Simulation summary

silanol-terminated SiO2 (α-cristobalite, (101) face) with 4.9 single ≡Si–OH sites per nm², O atom (in C6H17HfN2O2; bonded to H, O and Hf; donating an H bond to O) of the adsorbed product of the step O-Hf(NEtMe)3* + H2O2 → O-Hf(NEtMe)2(OOH)* + HNEtMe (earlier: Hf(NEtMe)4 binds at O-H and loses NEtMe as HNEtMe), adsorbed at an areal density of 0.61/nm² by r2SCAN ΔSCF on r2SCAN+rVV10 geometries (remark: its lab check passed, but had no case like this; the product may have lower forms) → initial-state part of the O 1s shift (relative to the substrate's own line) 1.54 eV